formula; theory; remark; result
isolated Cr adatom at the B-type step (triangular microfacet) on Pd(111); transition-state theory on PBEsol; "the same calculation in r2SCAN+rVV10 missed its lab check on barriers; the adatom is metastable, as it's lower once it enters or rearranges the surface; only a scale, as the barrier is under 3 kT"; "terrace diffusion hop rate per path at 100 °C 1.8e+11 s⁻¹; terrace diffusion hop rate per path at 250 °C 3.7e+11 s⁻¹; terrace diffusion hop rate per path at 400 °C 5.6e+11 s⁻¹"
a single Nb adatom at an A step (with a square microfacet) of Ru(0001); transition-state theory on RPBE with PBEsol's prefactor; the same calculation in r2SCAN+rVV10 missed its lab check on barriers; "terrace diffusion hop rate per path at 25 °C 86000 s⁻¹; terrace diffusion hop rate per path at 100 °C 2.8e+06 s⁻¹; terrace diffusion hop rate per path at 250 °C 1.5e+08 s⁻¹; terrace diffusion hop rate per path at 400 °C 1.3e+09 s⁻¹"
a single Co adatom at an A step (with a square microfacet) of Au(111); transition-state theory on r²SCAN+rVV10; this method missed its lab check on barriers; "terrace diffusion hop rate per path at 25 °C 3.7e+10 s⁻¹; terrace diffusion hop rate per path at 100 °C 8e+10 s⁻¹"
a single Hf adatom at a close-packed step of Mo(110); transition-state theory on RPBE with r²SCAN+rVV10's prefactor; the same calculation in r2SCAN+rVV10 missed its lab check on barriers; "terrace diffusion hop rate per path at 25 °C 4.5e+06 s⁻¹; terrace diffusion hop rate per path at 100 °C 5.5e+07 s⁻¹; terrace diffusion hop rate per path at 250 °C 9.8e+08 s⁻¹; terrace diffusion hop rate per path at 400 °C 4.8e+09 s⁻¹"
a single Zn adatom at a close-packed step of Nb(110); transition-state theory on RPBE with PBEsol's prefactor; "the same calculation in r2SCAN+rVV10 missed its lab check on barriers; the slab's magnetism may be an artefact; only a scale, as the barrier is under 3 kT"; "terrace diffusion hop rate per path at 250 °C 1.5e+11 s⁻¹; terrace diffusion hop rate per path at 400 °C 2.5e+11 s⁻¹"
isolated Rh adatom at the B-type step (triangular microfacet) on Pt(111); transition-state theory on r²SCAN+rVV10 with PBEsol's prefactor; "this method missed its lab check on barriers; functionals disagree on its spin; the slab's magnetism may be an artefact"; "terrace diffusion hop rate per path at 25 °C 1.1e+09 s⁻¹; terrace diffusion hop rate per path at 100 °C 5.3e+09 s⁻¹; terrace diffusion hop rate per path at 250 °C 3.1e+10 s⁻¹; terrace diffusion hop rate per path at 400 °C 8.3e+10 s⁻¹"
a single Zr adatom at an A step (with a square microfacet) of Ir(111); transition-state theory on r²SCAN+rVV10; this method missed its lab check on barriers; "terrace diffusion hop rate per path at 25 °C 610000 s⁻¹; terrace diffusion hop rate per path at 100 °C 1.3e+07 s⁻¹; terrace diffusion hop rate per path at 250 °C 4.3e+08 s⁻¹; terrace diffusion hop rate per path at 400 °C 3e+09 s⁻¹"